Computed values

Within rev-vdW-DF2, an ordered monolayer of the carboxylic acid C3H6O2 (R-COOH → RCOO* + H*, R = ethyl, H* on a surface anion) on clean monoclinic HfO2(-111) (2.29 molecules per nm², 1 per cell) (remark: this kind of calculation missed its lab check; such changes were mostly too negative) is found to have a change in work function on coating (the step in the vacuum level, with no band bending) of -1.42 eV.

A Hf atom (in H3HfO3; bonded to 3 O, and to 2 O of the surface) of the adsorbed product of the step O-HfCl(OH)2* + H2O → O-Hf(OH)3* + HCl (earlier: HfCl4 binds at O-H and loses Cl as HCl, then H2O replaces the grafted group's Cl with OH, releasing HCl (twice)) on α-cristobalite SiO2(101) surface with 4.9 single silanol groups per nm² (coverage 0.61 per nm²) was studied in HSE06 ΔSCF on r2SCAN+rVV10 geometries (remark: not checked against measurements; the product may have lower forms; less sure for a transition metal in a compound), where its core-level Hf 4f7/2 binding-energy shift (relative to Hf bonded to 4 Cl in gaseous HfCl4) equals -1.39 eV.

Within r2SCAN+rVV10, a surface O atom (bonded to 2 H and Al; donating an H bond to Cl, donating an H bond to O; 0.1 Å above the adsorbate-free surface's top heavy atom) beside reacted SiCl4 (split into Cl3Si (on O) and Cl (with no bond to the surface)) on AlN(10-10) with one OH on each surface Al atom and one H on each surface N atom (coverage 1.08 per nm²) (remark: the surface is metastable, as it has a lower form; other products may be lower) is found to have a shortest bond length O-H of 1.01 Å, a longest bond length O-H of 1.03 Å, a bond length O-Al of 1.82 Å, a hydrogen-bond length from H to its acceptor (donated to Cl) of 1.89 Å and a hydrogen-bond length from H to its acceptor (donated to O) of 1.63 Å.

Ge-Ge bond cleavage in Ge(GeH3)(OH)2-GeH3 (a cluster model of germanium) by H2F3⁻ in aqueous solution (3 further explicit waters, etchant at 1 mol/L, associative path) was studied in r2SCAN-D4/SMD//B3LYP-D4 (remark: this method missed its lab check; ωB97M-V's barriers for Ge and SiGe are far above those from measured etch rates), where its Gibbs energy barrier at 25 °C (largest rise from the reactants or any minimum reached first) equals 108.3 kJ/mol and its log10 of the Eyring rate per bond in s⁻¹ (25 °C, 1 mol/L of etchant) equals -6.2.